Computed values

[ωB97M-V//ωB97X-D3(BJ)] gaseous HfCl3(StBu), name: (tert-butanethiolato)trichlorohafnium: proportion of S 3p character in the vertically ionised molecular orbital = 78 %, proportion of Hf 5d character in the vertically ionised molecular orbital = 8 %, proportion of Cl 3p character in the vertically ionised molecular orbital = 5 %, hole-orbital RMS radius (vertical ionisation) = 1.7 Å
[ωB97M-V//ωB97X-D3(BJ)] gaseous Ti(SH)4, name: tetrakis(sulfanyl)titanium: proportion of S 3p character in the vertically ionised molecular orbital = 93 %, proportion of Ti 3d character in the vertically ionised molecular orbital = 5 %, hole-orbital RMS radius (vertical ionisation) = 2.2 Å
[ωB97M-V//ωB97X-D3(BJ)] gaseous InMe2(SH), name: dimethyl(sulfanyl)indium: proportion of S 3p character in the vertically ionised molecular orbital = 93 %, proportion of In 5p character in the vertically ionised molecular orbital = 6 %, hole-orbital RMS radius (vertical ionisation) = 1.4 Å
[ωB97M-V//ωB97X-D3(BJ)] gaseous AlS, name: aluminium monosulfide: proportion of S 3p character in the vertically ionised molecular orbital = 85 %, proportion of Al 3p character in the vertically ionised molecular orbital = 13 %, hole-orbital RMS radius (vertical ionisation) = 1.4 Å
[ωB97M-V//ωB97X-D3(BJ)] gaseous Sn(SH)3, name: tris(sulfanyl)tin: proportion of S 3p character in the vertically ionised molecular orbital = 48 %, proportion of Sn 5p character in the vertically ionised molecular orbital = 27 %, proportion of Sn 5s character in the vertically ionised molecular orbital = 21 %, hole-orbital RMS radius (vertical ionisation) = 2.3 Å
[ωB97M-V//ωB97X-D3(BJ)] gaseous YCl2(SH), name: dichloro(sulfanyl)yttrium: proportion of S 3p character in the vertically ionised molecular orbital = 89 %, proportion of Y 4d character in the vertically ionised molecular orbital = 8 %, hole-orbital RMS radius (vertical ionisation) = 1.4 Å
[ωB97M-V//ωB97X-D3(BJ)] gaseous S2Cl2, name: disulfur dichloride: proportion of S 3p character in the vertically ionised molecular orbital = 64 %, proportion of Cl 3p character in the vertically ionised molecular orbital = 32 %, hole-orbital RMS radius (vertical ionisation) = 2.0 Å
[ωB97M-V//ωB97X-D3(BJ)] gaseous SH(OMe), name: hydrido(methoxo)sulfur: proportion of S 3p character in the vertically ionised molecular orbital = 84 %, proportion of O 2p character in the vertically ionised molecular orbital = 11 %, hole-orbital RMS radius (vertical ionisation) = 1.4 Å
[ωB97M-V//ωB97X-D3(BJ)] gaseous AlMe2(StBu), name: (tert-butanethiolato)dimethylaluminium: proportion of S 3p character in the vertically ionised molecular orbital = 85 %, proportion of Al 3p character in the vertically ionised molecular orbital = 6 %, hole-orbital RMS radius (vertical ionisation) = 1.5 Å
[ωB97M-V//ωB97X-D3(BJ)] gaseous S(OH)2, name: dihydroxosulfur: proportion of S 3p character in the vertically ionised molecular orbital = 81 %, proportion of O 2p character in the vertically ionised molecular orbital = 14 %, hole-orbital RMS radius (vertical ionisation) = 1.4 Å
[ωB97M-V//ωB97X-D3(BJ)] gaseous COS, name: carbonyl sulfide: proportion of S 3p character in the vertically ionised molecular orbital = 73 %, proportion of O 2p character in the vertically ionised molecular orbital = 20 %, proportion of C 2p character in the vertically ionised molecular orbital = 5 %, hole-orbital RMS radius (vertical ionisation) = 1.5 Å
[ωB97M-V//ωB97X-D3(BJ)] gaseous TaCl4(StBu), name: (tert-butanethiolato)tetrachlorotantalum: proportion of S 3p character in the vertically ionised molecular orbital = 74 %, proportion of Cl 3p character in the vertically ionised molecular orbital = 12 %, proportion of Ta 5d character in the vertically ionised molecular orbital = 8 %, hole-orbital RMS radius (vertical ionisation) = 1.9 Å